Calculated properties

Calculations on the Ta_Cu–Ta_Cu defect pair in Cu (copper) in #225 (cell with 108 lattice sites, actual separation 3.57 Å, nominal site separation 3.57 Å, 4 mutual host neighbours) with RPBE on rescaled r²SCAN geometries (remark: the same calculation in r2SCAN missed its lab check on indium's pairs in Cu and Ag; the interaction reaches far, so further shells and periodic images may matter) yield a binding energy of the complex (positive if association is favoured) of 0.138 eV. With rev-vdW-DF2 on r²SCAN+rVV10 geometries, we obtain for single Re atom on freestanding monolayer 1H-MoTe2 with an O_Te substitutional defect in the upper face (remark: the same calculation in r2SCAN+rVV10 missed its lab check) a depth of the deepest binding site below the free-atom energy (positive if bound) of 5.03 eV, a transition-state energy for penetration relative to the free atom of -3.89 eV, an energy change from an adatom on the pristine sheet to the most stable site of -3.50 eV and an energy at the top of the pass-through path measured from the adatom state on the pristine monolayer of -2.36 eV.